First-principles data

β-Ga2O3 (C2/m) with Se on 4.17% of the Ga sites (1.6×10²¹ cm⁻³), periodic array of neutral dopants, site beside 4 O, at the undoped r2SCAN lattice, site symmetry m, no spin-orbit coupling by HSE06 on r2SCAN geometries (remark: not checked against measurements; another form is close in energy, and other methods may prefer it) → calculated second-lowest minority-spin in-gap impurity band, mean energy above the VBM 4.17 eV, calculated second-lowest minority-spin in-gap impurity band bottom relative to the VBM 4.13 eV, calculated maximum energy of the second-lowest minority-spin in-gap impurity band above the VBM 4.20 eV, band filling of the second-lowest minority-channel impurity band inside the gap 0.0 %, Se share of the second-lowest minority-spin impurity band in the gap 56 %, contribution of the neighbors of Se to the second-lowest minority-spin impurity band in the gap 31 %